Computed values

K3CrH6(110) slab in Fm-3m, no. 225, 5.9-Å-thick slab by r2SCAN => E_surf 0.35 J/m²
ZnVO3(010) slab in Cmcm, no. 63, 5.1-Å-thick slab by r2SCAN => E_surf 0.81 J/m²
MgPtPd4 in Cmmm, (010) surface, 17.4 Å film by SOGGA (remark: doubtful: it includes the strain energy of another functional's geometry) => E_surf 1.96 J/m²
In5N3P2(11-20) slab in R3m, no. 160, 3.7-Å-thick slab by PBEsol => E_surf 0.60 J/m²
TaPt in Cmcm, (010) surface, 10.4 Å film by EAM (force field) => E_surf 2.46 J/m²
AuGaS2(11-20) slab in R-3m, no. 166, 7.2-Å-thick slab by optPBE-vdW (remark: doubtful: it includes the strain energy of another functional's geometry) => E_surf 0.23 J/m²
Ru3Co3Ni2Al4(100) slab in P2/m, no. 10, 12.1-Å-thick slab by SevenNet-l3i5 (machine-learned potential) => E_surf 2.08 J/m²
CaPd4Ge2(001) slab in P42/mnm, no. 136, 3.9-Å-thick slab by PBEsol => E_surf 1.46 J/m²
MnAl5(10-10) slab in P6322, no. 182, 8.2-Å-thick slab by PBEsol (remark: doubtful) => E_surf 1.70 J/m²
VMnCoSi(110) slab in F-43m, no. 216, 4.0-Å-thick slab by optPBE-vdW (remark: doubtful: it includes the strain energy of another functional's geometry) => E_surf 2.28 J/m²
Cu2CdSiS2Te2(110) slab in Fmm2, no. 42, 5.8-Å-thick slab by r2SCAN => E_surf 0.32 J/m²
Mg3ZnAl(110) slab in C2/m, no. 12, 8.4-Å-thick slab by PBEsol => E_surf 0.81 J/m²